Simulation summary

We ran PBEsol on HSE06 geometries on the Mg_Ga–Mg_Ga center in zinc-blende GaP (#216) (charge -1, spin 1/2, about C2v symmetry, nucleus: Ga with 4 P at 2.35 to 2.37 Å, 5.97 Å from the atom with the most spin, mean of 2 alike) (remark: probably depends on the cell's size; rough, as it's sensitive to the k-mesh; the isotropic part lacks core polarization) and found that its gallium-69 contact hyperfine constant is -4.71 MHz and its ⁶⁹Ga anisotropic hyperfine parameter b (A∥ = a + 2b) is 3.53 MHz.

We ran r²SCAN on the F_i–Ca_Ga center in wurtzite GaN (charge -2, Cs symmetry, local vibrational mode: the 5th highest of 8 found about its light atoms, mostly of atoms other than the defect's F, in a phonon gap) (remark: its lab check passed, but had no case like this; further local modes may be missing) and found that its isotopic shift in harmonic frequency on replacing ¹⁴N with ¹⁵N at a site 2.40 Å from the defect's F is -5.4 1/cm.

We ran r²SCAN+rVV10 on a freestanding Hf0.5Zr0.5O2 membrane with (-111) faces and 6 cation layers, derived from the monoclinic P21/c polymorph (Hf and Zr in alternate planes, bare, doped with 1 La for Hf and 1 interstitial H per 44 Å² cell, dopants in the middle layers) (remark: not checked against measurements) and found that its mean Δ bond vector, doped vs undoped, cation layer 1 from the surface, symmetrized over both faces is 0.02 Å, its mean Δ bond vector, doped vs undoped, cation layer 2 from the surface, symmetrized over both faces is 0.05 Å and its mean Δ bond vector, doped vs undoped, cation layer 3 from the surface, symmetrized over both faces is 0.19 Å.

We ran r²SCAN on the point defect Mn_Ag in Ag (#225) (108-site supercell) and found that its local magnetic moment on Mn is 4.31 μB.

We ran LAK on r²SCAN geometries on a Ga atom (bonded to 5 O; 2.37 Å from the defect) at interstitial H (charge -1; as a hydroxyl; nearest metals Ga at 2.4 Å, Zn at 2.5 Å, Zn at 2.7 Å, Ga at 3.2 Å and Ga at 3.2 Å) in amorphous gallium zinc oxide with an atomic Ga:Zn ratio of 2:1 (remark: such values missed their lab check; a learned potential made the glass; metals trap two of the electrons) and found that its nuclear quadrupole coupling constant C_Q of ⁷¹Ga is 9.5 MHz.

When a periodically ordered alloy containing 1 Bi_As per 8 As lattice sites in GaAs (#216) (neutral Ga8As7Bi cell of symmetry F-43m) is calculated with RPBE, the mean a-axis lattice parameter in terms of the host cell is 5.899 Å.

We ran ωB97M-V//ωB97X-D3(BJ) on gaseous Mo(NCMe)2⁻ (quartet, anion of: bis(acetonitrile)molybdenum) and found that its electronic energy of the doublet relative to the quartet is 0.24 eV.

When an O atom (bonded to 2 In and 2 Zn at 1.99 to 2.30 Å) in amorphous indium zinc oxide with an atomic In:Zn ratio of 5:1 (defect-free, quenched sample 7) is calculated with HSE06 on r²SCAN geometries (remark: such values missed their lab check; a learned potential made the glass), the ¹⁷O QCC (C_Q) is 4.02 MHz.

When W on Hf's site next to a vacancy of O in monoclinic HfO2 (P21/c) (charge -1, spin 3/2, on the O site with 3 Hf at a mean 2.08 Å, about C1 symmetry, nucleus: O with 3 Hf at 2.08 to 2.14 Å, 2.82 Å from the atom with the most spin) is calculated with HSE, the isotropic ¹⁷O HFCC is -5.72 MHz, the anisotropic ¹⁷O hyperfine coupling constant b (A∥ = a + 2b) is -1.00 MHz, the quadrupolar coupling constant χ of oxygen-17 is 1.70 MHz, the asymmetry parameter η is 0.40, the Voronoi spin population of the atom is 0.029 electrons and the atomic s spin population ρ_s (PAW sphere) is 0.002 electrons.

When rutile GeO2 (P42/mnm) with W on 6.25% of the Ge sites (2.2×10²¹ cm⁻³) (periodic array of neutral dopants, at the undoped r2SCAN lattice, site symmetry mmm, no spin-orbit coupling) is calculated with r²SCAN (remark: the same calculation in HSE06 missed its lab check; another form is close in energy, and other methods may prefer it; the band is ill-defined, so it's taken as rigid; dopant states pin the Fermi level, so the carrier count is an estimate), the ε_F − ε_v is 2.915 eV and the upward shift of the absorption onset energy is 0.476 eV.

When rutile GeO2 (P42/mnm) with Cl on 3.12% of the O sites (2.2×10²¹ cm⁻³) (periodic array of neutral dopants, at the undoped r2SCAN lattice, no spin-orbit coupling) is calculated with r²SCAN (remark: the same calculation in HSE06 missed its lab check), the optical effective mass along the c axis (undoped host, rigid bands, same electron concentration) is 0.492 mₑ and the optical effective mass normal to c of the undoped host at the same electron density in the rigid-band approximation is 0.597 mₑ.

When the Ti_Hf–Mg_Hf center in ordered Hf0.5Zr0.5O2 (#7) (polar orthorhombic phase, Hf and Zr in alternate (001) planes, charge -1, spin 1/2, about C1 symmetry, nucleus: Ti with 7 O at 1.78 to 2.57 Å, part of the defect, 3.8 Å from the atom with the most spin) is calculated with HSE (remark: transition-metal guests' couplings missed their lab check; this charge is never the stable one), the principal titanium-47 hyperfine parameter closest to zero is 0.04 MHz, the principal value of A(⁴⁷Ti) with the second-largest magnitude is 0.18 MHz, the ⁴⁷Ti hyperfine matrix eigenvalue with the largest absolute value is 0.32 MHz and the core contribution to A_iso(⁴⁷Ti) is -0.04 MHz.

We ran TASK on interstitial O near the interface of Al2SiO5 on GaN(0001) (1.3 Å into the amorphous Al2SiO5 from interface 2, the N face, (000-1), of GaN against Al2SiO5, bonded to 2 Al + 1 Si at charge +2, bonded to 3 Al at charge -2) (remark: one site in one model; the defect moves or rebonds away from this site; its depth differs with its charge; the same calculation in HSE06 missed its lab check) and found that its effective correlation energy U_eff at charge state 0 is 2.36 eV.

When Sn diffusing by the vacancy mechanism in Ni2Si (#62) (on Ni's site, paired with a vacancy of Ni, axes b < a < c) is calculated with r²SCAN (remark: not checked against measurements), the solute–vacancy binding enthalpy at 0 K (positive when the pair is bound) is 0.48 eV.

We ran r²SCAN+rVV10 on the reaction O-H* + Mn(EtCp)2 → O-Mn(EtCp)* + EtCpH (first ligand exchange) on hydroxylated α-Al2O3(0001), with 15.3 bridging OH per nm² (1.37 nm² cell) (remark: crowded by its periodic images) and found that its R(H-C) in the transition-state geometry, new bond is 1.49 Å, its R(Mn-O) in the transition-state geometry, new bond is 2.08 Å, its d(O–H) at the TS (bond cleaved) is 1.24 Å, its length of the shortest of 5 scissile Mn–C bonds in the TS geometry is 2.77 Å, its length of the longest of 5 scissile Mn–C bonds in the TS geometry is 5.02 Å and its ν_i(TS), lower bound is 1244 1/cm.

When the band of the O-H stretch of hydrogen-bonded OH bonded to Ga and In (the higher in wavenumber of 2 such; one mode per cell) at the reacting site after the step O-H* + WF6 → O-WF5* + HF on amorphous InGaZnO4 with 6.9 OH/nm² (1.2 nm² cell) is calculated with r²SCAN+rVV10 (remark: such values missed their lab check in r2SCAN+rVV10; one small patch, and a learned potential made the glass; the product may have lower forms), the harmonic frequency is 3637 1/cm and the harmonic frequency with H replaced by D is 2649 1/cm.

When the band of the wag of CH2 bonded to C and Ir (mixed with the rock of CH3 bonded to C; one mode per cell) at the reacting site before the step ZnEt* → Zn* + Et* (earlier: ZnEt2 dissociates at its bond to Et) on Ir(111) (clean) (1.0 nm² cell) is calculated with GGA-PBEsol (remark: such values missed their lab check in r2SCAN+rVV10), the harmonic frequency is 1100 1/cm.

We ran harmonic transition-state theory on RPBE//rev-vdW-DF2 on the reaction ZrBr4* + AlI2* → AlBrI2* + ZrBr3* on Al-terminated D023-ZrAl3(110) (remark: further bonds break past the saddle) and found that its log10(k_f/s⁻¹) at 200 °C, per site at unit coverages is 3.8, its log10(k_f/s⁻¹) at 300 °C, per site at unit coverages is 5.4, its log10(k_f/s⁻¹) at 400 °C, per site at unit coverages is 6.5 and its log10 of the reverse rate constant in s⁻¹ at 300 °C, per site at unit coverages is 8.5.

When gaseous AlBrI (name: bromoiodoaluminium) is calculated with binary-encounter-Bethe (BEB) theory on Hartree-Fock orbitals with an ωB97M-V threshold (remark: this method missed its lab check), the maximum total electron ionization cross section σ_max is 12.4 Å².

When NbBr5/Si-terminated NbSi2(10-12) with an I precoverage of 5.2 nm⁻² (1.53 nm² cell) is calculated with optB88-vdW//rev-vdW-DF2 (remark: a rough estimate, and no saddle; the path's top lies elsewhere), the energy required to push the molecule through the adsorbed layer, relative to the gas is 0.13 eV.

We ran r²SCAN ΔSCF on a Zn atom (with a share of the trapped electrons; neighbours O at 1.88 and 1.99 Å; nearest metal Zn at 2.40 Å; 1.77 Å from the defect) at an O vacancy holding one H (charge -1; as H on metal; the missing O was bonded to 1 Ga and 3 Zn; nearest metals Zn at 1.8 Å, Zn at 1.9 Å, Zn at 1.9 Å, Ga at 2.3 Å and Zn at 3.2 Å) in amorphous Ga-Zn oxide (Ga:Zn = 1:2) (remark: not checked against measurements; a learned potential made the glass; metals trap two of the electrons, and in HSE06 such forms are almost never as stable as charge +1; without the cell's charged background, about 0.2 eV higher per unit of positive charge) and found that its Zn 2p core-level binding energy shift relative to the Zn average in the defect-free film is -0.06 eV.

When the product complex of the gas-phase silylation Hf(N(CH3)2)3Cp + SiH4 → Hf(N(CH3)2)2(SiH3)Cp + HN(CH3)2 (singlet) is calculated with ωB97X-D3(BJ), the entropy change from the isolated reactants at 298 K and 1 bar is -165.6 J/(mol K) and the sum of Hirshfeld charges on the atoms of the first reactant is 0.20 e.

We ran HSE on the Ta_Zr–Cl_O center in monoclinic ZrO2 (#14) (charge -1, spin 1/2, on the O site with 3 Zr at a mean 2.09 Å, about C1 symmetry, nucleus: Zr with 6 O at 2.03 to 2.26 Å and 1 Cl at 2.60 Å, 3.64 Å from the atom with the most spin) (remark: hardly checked against measurements for such a metal; this charge is never the stable one; the isotropic part is numerically unsure by about 3 MHz; the isotropic part lacks core polarization) and found that its isotropic hyperfine parameter a for zirconium-91 is -13.9 MHz.

When the reaction N2H4* → 2 NH2* on Rh(111) precovered with 11.9 F per nm² (1.01 nm² cell) is calculated with r²SCAN+rVV10//rev-vdW-DF2 (remark: the same calculation in rev-vdW-DF2 missed its lab check on clean surfaces' barriers; any barrier to entering the layer is left out; the slab's lower magnetic state isn't used), the saddle-point energy with respect to the gaseous reactant is -1.26 eV.

We ran DD-PBE0 on HSE06 geometries on the Te_Si–B_Si center in diamond cubic Si (#227) (charge 0, spin 1/2, about Cs symmetry, nucleus: Si with 4 Si at 2.36 Å, 8.13 Å from the atom with the most spin) (remark: the cell is far too small for this state; sensitive to the k-mesh) and found that its Voronoi spin population of the atom is 0.005 electrons.

We ran HSE on the V_N–Si_B center in c-BN (charge +1, spin 1/2, about Cs symmetry, nucleus: B with 3 N at 1.52 to 1.55 Å, with the most spin, mean of 2 alike) (remark: in a test radical the isotropic part was over 25% off the all-electron value) and found that its ¹¹B Fermi contact term A_iso is 119 MHz and its dipolar hyperfine coupling T of ¹¹B (A∥ = a_iso + 2T) is 20.8 MHz.

When the homogeneous gas-phase protolytic reaction between InF3 and PH3 producing In(PH2)F2 and HF is calculated with ωB97X-D3(BJ), the d(In-F) for the reacting bond of reactant 1 is 1.92 Å, the Mayer's bond order for the reacting indium-fluorine bond in the first-listed reactant is 0.91, the Hirshfeld atomic charge on indium in reactant 1 is 0.99 e, the length of the hydrogen–phosphorus bond that reacts in the second reactant is 1.42 Å and the Mayer bond order of the reacting H-P bond in the second reactant is 0.98.

We ran optB88-vdW//rev-vdW-DF2 on the reaction TiCpCl3* + Si* → TiCpCl2* + SiCl* on Si/Ti-terminated Ti5Si3(0001) (remark: this method puts whole depositions too far uphill; the program warned about an electronic state; an adsorbate's ring lies on the surface, and has nearly left its metal) and found that its surface reaction energy ΔE, each adsorbate in its own cell is -0.94 eV.

When gaseous Ge(OEt)3 (name: triethoxogermanium) is calculated with binary-encounter-Bethe (BEB) theory on G0W0 levels//ωB97X-D3(BJ) (remark: not checked against measurements), the E(σ_max) for electron-impact ionization is 78 eV.

When the point defect Y_Ge in rutile GeO2 (#136) (net spin 1 μB at charge 0 and 0 μB at charge -1) is calculated with DD-r²SCAN (remark: such values missed their lab check), the energy of the effective phonon mode at charge 0, 1D configuration coordinate for the 0/-1 transition is 29 meV, the energy released on relaxing charge state -1 from the equilibrium geometry of charge state 0 to its own is 1.51 eV, the Huang–Rhys factor for lattice relaxation after the charge-state change 0 → -1, evaluated in charge state -1 is 40, the energy of the effective phonon mode at charge -1, 1D configuration coordinate for the 0/-1 transition is 32 meV and the emission bandwidth at 0 K for electron capture by a center of charge 0 is 0.60 eV.

When the reaction chd* → cyclo[CH2CHCHCHCHCH]* + H* on Mo(110) precovered with 8.0 Cl per nm² (1.12 nm² cell, chd: 1,3-cyclohexadiene) is calculated with RPBE//rev-vdW-DF2 (remark: the barrier may be too low, as DFT didn't follow the whole path), the saddle-point energy with respect to the gaseous reactant is 2.06 eV.

When the reaction Si3H8* → SiH3SiH2* + SiH3* on Si-terminated CoSi2(111) precovered with 2.7 Me-amd per nm² (1.49 nm² cell, Me-amd: N,N'-dimethylacetamidinate) is calculated with RPBE//rev-vdW-DF2 (remark: the layer has a lower arrangement that the search missed; the barrier may be too high, as the path starts above the reactants' lowest state; the layer rearranges into a higher form than its reference, and a lower one may exist; the reactant is unbound in this method, so this means little), the activation barrier relative to the adsorbed reactant is 2.02 eV.